## complex of an O vacancy with extra H and F near the SiO2/InGaZnO4 interface (both amorphous, model 2), 0.5 Å into the amorphous InGaZnO4 from interface 1
r²SCAN results
remark: one site in one model; includes a wider rearrangement of the stack; a lower structure may be missing; not checked against measurements
E_pass (H2 and F2 molecular references, < 0 if exothermic) at EF = E_midgap of amorphous InGaZnO4: -5.68 eV
passivation reaction energy (negative if exothermic) from HF (Fermi level at mid-gap of amorphous InGaZnO4): -2.87 eV